Simulation summary

EuSnSi3O9 [P-6c2, hexagonal]
functional: DFT-r2SCAN
Si–O nearest-neighbor distance: 1.61 Å
Sn–O nearest-neighbor distance: 2.05 Å
Eu–O nearest-neighbor distance: 2.63 Å

anhydrous sodium sulfate [Cmcm, orthorhombic]
functional: DFT-r2SCAN
heat of formation: -1.97 eV per atom
lab value: formation enthalpy -330.9 kcal/mol, or -2.0499 eV/atom (III, 298 K)

Mg3MnIr2 [Fd-3m]
functional: DFT-r2SCAN
Mn 3d PDOS per atom integrated over occupied states: 5.7
band center ε_3d − E_F of occupied Mn states: -2.92 eV
Ir 5d PDOS per atom integrated over occupied states: 8.4
band center ε_5d − E_F of occupied Ir states: -2.77 eV

C24H20AsI [I-4, tetragonal]
functional: r2SCAN+rVV10
m_e*[001]: 2.6 m0